DFT results

crystal; space group; method; result
caesium hexafluoromanganate(IV); Fm-3m; DFT-r2SCAN; net spin moment 0.33 μ_B/atom
KNa2BiF6; Pmn21; an optimally tuned hybrid (PBE-based); "tuned short-range exact-exchange admixture 40.8 %; Wannier spread Ω of the orbital used for tuning 0.63 Å²"
C3 Rh2 U4; P4/mmm; DFT-PBE; net spin moment 0.00 μ_B/atom
Al1 Li1 Mg2 O4; Cmmm; DFT-r2SCAN; "ρ_calc 3.50 g/cc; formation energy ΔEcp relative to the most competing phases 11 meV/atom; cohesive energy per atom 5.45 eV/atom"
NbC; P-6m2; DFT-r2SCAN; "site magnetic moment (max.) 0.28 Bohr magnetons; saturation magnetization 0.29 T; abs((N_↑ − N_↓)/(N_↑ + N_↓)) at EF 14 %; ferromagnetic stabilization energy relative to the lowest competing magnetic order 14 meV per magnetic atom"
KFePdF6; P4mm; DFT-HSE06; "theoretical direct band gap 1.70 eV; ρ_calc 3.73 g/cc"
Ge1 Te4 Zr1; Cmc21; r2SCAN+rVV10; "ρ_calc 6.23 g/cc; formation energy ΔEcp relative to the most competing phases -25 meV/atom; cohesive energy per atom 3.94 eV/atom"
Mo1 Sb2 Ti5; P42/mcm; DFT-r2SCAN; "site magnetic moment (max.) 0.56 Bohr magnetons; saturation magnetization 0.00 T; abs((N_↑ − N_↓)/(N_↑ + N_↓)) at EF 0.0 %; ferromagnetic stabilization energy relative to the lowest competing magnetic order -1 meV per magnetic atom"
U2ZrSe3S3; P-62m; DFT-r2SCAN; theoretical Eg 0.00 eV
C1 Co1 Mn1 Si1 Sm1; C2/m; a learned potential, on a structure that the potential relaxed and DFT didn't; "volume after relaxation with a machine-learning interatomic potential instead of DFT 13.77 A^3/atom; energy of formation ΔEf from a machine-learned interatomic potential at the geometry optimized with that potential rather than DFT -0.497 eV/atom; ΔE_MLIP vs. competing phases (MLIP-relaxed, not DFT-relaxed) 14 meV/atom"
Cs1 Fe1 Mo2 O8; P-3; r2SCAN+U; net spin moment 0.00 μ_B/atom
Hf3 Ni3 Sb4; I-43d; DFT-r2SCAN; cell volume per atom 18.5 A^3/atom